Simulation summary

When a free-standing (100) film of 6 cation layers cut from polar orthorhombic (Pca21) Hf0.5Zr0.5O2 (polar axis c, Hf and Zr in alternate planes, 1×2 cell, bare, doped with 1 Be for Hf and 1 O vacancy per 51 Å² cell, dopants in the middle layers) is calculated with r²SCAN on r²SCAN+rVV10 geometries (remark: not checked against measurements; the doped film is only metastable; includes a rearrangement of a face; its sign can depend on which middle layer the dopants took), the change on doping in the vacuum-level step (face with the higher vacuum level before doping minus face with the lower vacuum level before doping) is 0.61 eV.
When adsorbed atomic O on the (111) surface of Ir [No. 225] (step-bound O* with 2 Ir of the edge row in its first shell, 1 O* per 8.1 Å of close-packed B step (triangular microfacet), unreconstructed vicinal (332), 12.5 Å terraces) is calculated with DFT-PBEsol, the height above the unrelaxed step edge is 1.06 Å, the offset from the unrelaxed step edge towards the lower terrace is 0.55 Å and the shortest O-Ir distance is 1.91 Å.
When interstitial P (P_i) in orthorhombic PbZrO3 is calculated with r²SCAN with HSE06 band edges (remark: a lower state may be missing; the host's gap is unsure), the transition level above valence band (+3/-1) is 2.58 eV, the transition level below conduction band (+3/-1) is 1.27 eV, the transition level above valence band (-1/-3) is 2.83 eV and the transition level below conduction band (-1/-3) is 1.03 eV.
We ran B3LYP-D4/C-PCM on the second transition state in the aqueous oxidation of the Si-Ge bond of SiH(GeH3)(OH)-GeH3 (a cluster model of SiGe) by H2O2 with HF (3 further explicit waters, etchant at 1 mol/L, its parts already together, multistep oxidation; at this point: Ge-O forms, Si-Ge breaks, O-O breaks and 3 H transfers) and found that its Si-Ge distance (bond to the leaving group) is 2.531 Å and its magnitude of the imaginary frequency is 457 cm-1.